Simulation summary

We ran rev-vdW-DF2 on Al(N(CH3)2)3 adsorbed on Al-terminated θ-CuAl2(001) precovered with 2.2 Me-amd per nm² (1.83 nm² cell, Me-amd: N,N'-dimethylacetamidinate) (remark: the layer rearranges into a higher form than its reference, and a lower one may exist; the layer has a lower arrangement that the search missed) and found that its d_min(Al_ads-Al_surf) is 2.69 angstrom, its shortest N-Al distance (adsorbate N, surface Al) is 2.01 angstrom, its d_max(Al-N) within the adsorbate is 1.97 angstrom and its d_max(C-N) within the adsorbate is 1.48 angstrom. We ran rev-vdW-DF2 on the reaction Rh(CH2CHCHCH2)(Cp)* → Rh(CH2CHCCH2)(Cp)* + H* on Rh(111) precovered with 5.7 NH per nm² (1.57 nm² cell) (remark: this method missed its lab check on clean surfaces' barriers; an adsorbate's ring lies on the surface, and has nearly left its metal; an adsorbed state may be short-lived) and found that its intrinsic activation energy of the surface step, from the adsorbed reactant is 1.24 eV. We ran RPBE-D3(0) on r²SCAN+rVV10 geometries on one HCl molecule on free-standing monolayer h-BN with a triangular 16-atom hole (ten B and six N) whose 12 rim atoms are replaced by O (the relaxed defect's two sides differ, and one is called the upper) (remark: r2SCAN+rVV10 missed its lab check on the few such cases measured) and found that its energy of the upper-side physisorbed state relative to the separated gas and sheet, negative if bound is -0.310 eV. We ran dielectric-dependent range-separated hybrid r²SCAN on a single chlorine adatom on a free-standing 2H-MoS2 monolayer compressed biaxially by 2% (remark: such values missed their lab check) and found that its ε(1+/0) − Ev is 0.64 eV, its Ec − ε(1+/0) is 2.38 eV, its vacuum-aligned ε(+1/0) is -5.94 eV, its ε(0/1-) − Ev is 1.65 eV, its Ec − ε(0/1-) is 1.36 eV and its vacuum-aligned ε(0/-1) is -4.93 eV. When an In atom (with a share of the trapped electrons; neighbours O at 2.07, 2.17, 2.32 and 2.45 Å; nearest metal Ga at 2.96 Å; 1.64 Å from the defect) at an O vacancy (charge 0; the missing O was bonded to 3 In and 1 Ga; nearest metals In at 1.6 Å, In at 2.0 Å, Ga at 2.4 Å, In at 2.4 Å and In at 3.7 Å) in amorphous indium gallium oxide with an atomic In:Ga ratio of 1:1 is calculated with LAK on r²SCAN geometries (remark: such values missed their lab check, which had only other elements; a learned potential made the glass; the sign means little, as η is near 1), the indium-115 quadrupolar coupling C_Q is -315 MHz and the asymmetry parameter of the nuclear quadrupole interaction is 0.94. We ran DFT (r2SCAN) on an O atom (bonded to 3 In; to 2 In and 1 Ga without the defect; 2.89 Å from the defect) at interstitial H (charge -1; as a hydroxyl; nearest metals In at 2.5 Å, In at 2.5 Å, Zn at 2.9 Å, In at 2.9 Å and Zn at 3.0 Å) in amorphous phase of In-Ga-Zn-O with 2:1:3 cation stoichiometry (remark: such values missed their lab check; a learned potential made the glass; metals trap two of the electrons, and in HSE06 such forms are almost never as stable as charge +1; includes a lasting rearrangement of the glass) and found that its C_Q(¹⁷O) is 5.54 MHz and its asymmetry parameter of the nuclear quadrupole interaction is 0.58. When In substituted at the Ru position in non-crystalline Ru72B28 (mean over sites) is calculated with DFT (r2SCAN) (remark: this method missed its lab check; a learned potential made the glass; some hops differ from the host atom's; only 1 site gave a value; sites were chosen for an easy hop of the host's atom), the ΔEa vs Ru self-diffusion, vacancy hop (barrier difference − binding) is -1.47 eV. When the Br(i) defect in titanium disilicide (Cmcm) (most stable site, Br takes a site of Si and pushes that atom out, Br next to 6 Ti and 7 Si, host Si displaced off the lattice sites) is calculated with DFT (r2SCAN), the QTAIM atomic charge q(Br) is -0.78 e and the Br Bader volume is 20.0 Å³. We ran HSE06 on r²SCAN+rVV10 geometries on antipolar Pbca-HfO2 with 3.12% of the host cations replaced by lanthanum and 3.12% by phosphorus (stress-free, one quasi-random Hf30LaPO64 cell) (remark: not checked against measurements) and found that its offset of the highest occupied level from that of the polar Pca2_1 phase, aligned at the anions is 0.08 eV and its conduction band minimum relative to that of the polar Pca21 phase (aligned at the anions) is -0.13 eV. We ran DFT-PBEsol on the band of the rock of CH3 bonded to C (mixed with the rock of CH3 bonded to N; C-C stretch of CH3 bonded to C; the highest in wavenumber of 3 such; 5 modes per cell) at the reacting site after the step Hf(NEtMe)4 → Hf(NEtMe)3* + NEtMe* on unpassivated Ge(100) reconstructed into asymmetric dimers with p(2×2) periodicity (1.3 nm² cell) (remark: another conformer than in r2SCAN+rVV10; the product may have lower forms) and found that its harmonic vibrational frequency (intensity-weighted average) is 1028 cm-1. We ran ωB97M-V/SMD//B3LYP-D4 on the aqueous cleavage of the Al-O bond of [Al(OH)3-OSi(OH)3]⁻ (a cluster model of a silicate of Al) by water (3 further explicit waters, in pure water, hydrolysis) (remark: this method missed its lab check; the change with temperature is unreliable; the metal has fewer neighbors than in many solids, so may react far more easily than its film; the metal may hold too few waters; ωB97M-V's barriers on metals are below measured ones; forms with a further bridge, which can be much lower, were left out) and found that its overall free-energy barrier ΔG‡ (80 °C, largest climb from the reactants or any earlier minimum) is 65.4 kJ mol⁻¹, its log10 of the Eyring rate constant per bond (s⁻¹) in pure water at 80 °C is 3.2, its overall free-energy barrier ΔG‡ (160 °C, largest climb from the reactants or any earlier minimum) is 80.7 kJ mol⁻¹ and its log10 of the Eyring rate constant per bond (s⁻¹) in pure water at 160 °C is 3.2. We ran DFT-PBEsol on diffusion of the pair of substitutional W and a vacancy on Al sites along the Σ5 (310)[001] symmetric tilt grain boundary in CsCl-type IrAl (remark: not checked against measurements; not relaxed in its magnetic state) and found that its energy change on moving the defect from bulk IrAl to the boundary (negative if energetically favourable) is -1.50 eV. When decohesion at a (111) layer of iron atoms substituting for iridium in iridium (Fm-3m) (3.91 Fe per nm² or 1 per 4 primitive cells of the plane, neutral cell, cut between atomic planes 2.22 Å apart) is calculated with PBEsol on rescaled r²SCAN geometries (remark: not checked against measurements), the change in rigid work of separation per Fe atom relative to the pure crystal is 0.14 eV, the maximum traction under rigid separation (estimated at the r2SCAN peak-traction opening) is 43.7 GPa and the peak traction change Δσ_max/σ_max,0 relative to the pure crystal (estimated at the r²SCAN peak opening) is -2.2 %. We ran rev-vdW-DF2 on a parallel-stacked WGe2N4 bilayer at the 50% point between AbBcBbA BcCaCcB and AbBcBbA CaAbAaC (sites lettered from the bottom, anions in capitals) (remark: not checked against measurements) and found that its energy vs. the AbBcBbA BcCaCcB stacking is 14.29 meV per unit cell and its van der Waals gap (distance between facing atomic planes) is 2.992 angstrom. We ran TASK on r²SCAN geometries on bismuth-doped diamond (Fd-3m, 3.12% of C sites substituted, 5.5×10²¹ cm⁻³) (periodic array of neutral dopants, at the undoped r2SCAN lattice, no spin-orbit coupling) (remark: not checked against measurements; its carriers are neither clearly free nor bound) and found that its VBM energy of the doped crystal relative to the pristine VBM, after alignment at the host cores is 0.555 eV, its band-unfolding weight of the VBM state is 67 % and its bismuth character of the valence band edge is 14 %. When the Cd(Sn) defect in rutile tin dioxide (charge +1, spin 3/2, about C1 symmetry, nucleus: Sn with 6 O at 1.99 to 2.12 Å, 2.12 Å from the atom with the most spin) is calculated with DD-PBE0 on HSE06 geometries, the Voronoi spin population of the atom is -0.006 electrons. When Sr+Ti co-substituted GaN in the zinc blende structure (cation site fractions: Sr 4.17%, Ti 4.17%) (stress-free, one quasi-random Ga44Sr2Ti2N48 cell) is calculated with HSE06 on r²SCAN+rVV10 geometries (remark: not checked against measurements), the valence band edge relative to the wurtzite VBM, with levels aligned at the anions is 0.44 eV and the LUMO level relative to the wurtzite phase's LUMO, aligned at the anions is -0.16 eV. We ran ωB97M-V//ωB97X-D3(BJ) on gaseous SeMePh (name: methyl(phenyl)selenium) and found that its weight of Se-centered 4p orbitals in the vertical-ionization hole orbital is 64 %, its weight of C-centered 2p orbitals in the vertical-ionization hole orbital is 33 % and its r_rms of the orbital vacated on vertical ionisation is 2.2 angstrom. When the N(O)-Cl(O) complex in β-gallium oxide (charge +1, spin 1/2, on the O site with 3 Ga at a mean 1.91 Å and the O site with 3 Ga at a mean 1.87 Å, about C1 symmetry, nucleus: Ga with 1 N at 1.93 Å, 4 O at 1.93 to 2.12 Å and 1 Cl at 2.41 Å, 1.93 Å from the atom with the most spin) is calculated with hybrid DFT (HSE06), the ⁶⁹Ga quadrupole coupling constant is -30.1 MHz, the nuclear quadrupole coupling asymmetry η is 0.29, the Voronoi spin population of the atom is -0.004 electrons, the integrated s spin density inside the atomic PAW sphere is -0.007 electrons, the site-projected net spin of p character (PAW sphere) is -0.008 electrons and the integrated d spin density inside the atomic PAW sphere is 0.005 electrons. We ran DFT (r2SCAN) on the Cu(i)-C(O) complex in alpha-alumina (charge -1) (remark: such values missed their lab check, which had only other elements) and found that its initial-state Al 2p core-level shift ΔEB with respect to the perfect crystal for the atom at 1.8 Å from the defect centre is -1.38 eV, its initial-state Al 2p core-level shift ΔEB with respect to the perfect crystal for the atom at 2.0 Å from the defect centre is -1.43 eV, its initial-state Al 2p core-level shift ΔEB with respect to the perfect crystal for the atom at 2.1 Å from the defect centre is -1.28 eV, its initial-state Al 2p core-level shift ΔEB with respect to the perfect crystal for the atom at 2.7 Å from the defect centre is -1.33 eV, its initial-state Al 2p core-level shift ΔEB with respect to the perfect crystal for the atom at 2.9 Å from the defect centre is -0.21 eV and its initial-state Al 2p core-level shift ΔEB with respect to the perfect crystal for the atom at 3.1 Å from the defect centre is -0.25 eV. When AlHCp adsorbed on Al/Ru-terminated RuAl(110) is calculated with RPBE//rev-vdW-DF2 (remark: the same calculation in rev-vdW-DF2 missed its lab check; an adsorbate's ring lies on the surface, and has nearly left its metal; some starts fell apart, so it may be short-lived), the reaction energy of formation from solid aluminum, gaseous CH4 and gaseous H2 is 5.06 eV. We ran DFT (r2SCAN) on an O atom (bonded to 3 Ga; to 3 Ga and 1 Zn without the defect; 2.78 Å from the defect) at an O vacancy (charge 0; the missing O was bonded to 3 Ga and 1 Zn; nearest metals Ga at 1.6 Å, Ga at 1.8 Å, Ga at 2.1 Å, Zn at 2.7 Å and Ga at 3.5 Å) in amorphous gallium zinc oxide with an atomic Ga:Zn ratio of 5:1 (remark: such values missed their lab check; a learned potential made the glass) and found that its C_Q(¹⁷O) is 3.78 MHz and its asymmetry parameter of the nuclear quadrupole interaction is 0.45. We ran PBEsol on HSE06 geometries on the Sc(Ga)-Ca(Ga) complex in wurtzite gallium nitride (P63mc) (charge +1, spin 1, about Cs symmetry, nucleus: Ga with 4 N at 1.93 to 1.96 Å, 1.96 Å from the atom with the most spin, mean of 2 alike) (remark: the isotropic part lacks core polarization) and found that its isotropic hyperfine parameter a(⁶⁹Ga) is -28.6 MHz and its Ga-69 dipolar hyperfine constant A_dip (A∥ = A_iso + 2A_dip) is 1.12 MHz. We ran LAK on r²SCAN geometries on a Ga atom (bonded to 4 O at 1.85 to 1.92 Å) in amorphous In-Ga oxide (In:Ga = 3:1) (defect-free, quenched sample 7) (remark: such values missed their lab check; a learned potential made the glass) and found that its ⁷¹Ga quadrupolar coupling constant C_Q is 14.5 MHz.